First-principles data

| Crystal | System | Functional | Remark | Result |
|---|---|---|---|---|
| RuAl(110) surface carrying 9.0 F atoms per nm² on its terrace | etch step *RuF3 + *F → RuF4(g) (the Ru is an adatom, and takes F from the terrace), surface area of 1.00 nm² per cell | rev-vdW-DF2//r2SCAN+rVV10 | not checked against measurements; its electronic state is in doubt; other bonds change too; r2SCAN+rVV10's magnetism here may be an artefact; the open-shell product is less sure | desorption energy of the gaseous product relative to its most stable adsorbed state found 3.96 eV |
| dimerized Si0.5Ge0.5(100)-(2×1) with all dimer atoms singly capped by hydrogen | etch step (*Ge)2(*SiH)Ge• + Cl2(g) → (*Ge)2(*SiH)GeCl + Cl(g) (the dangling bond taking Cl from Cl2), simulation cell of 1.22 nm² | RPBE//r2SCAN+rVV10 | not checked against measurements; one random arrangement of the alloy; other bonds change too | desorption energy of the gas-phase product 1.32 eV |